Simulation summary

| Compound | Case | Method | Density of electronic states g(E) within roughly 0.2 eV on either side of the Fermi level [states/eV per atom] |
|---|---|---|---|
| C54-titanium disilicide | (100) slab, 9.5 Å film | r2SCAN+D3(BJ) | 0.481 |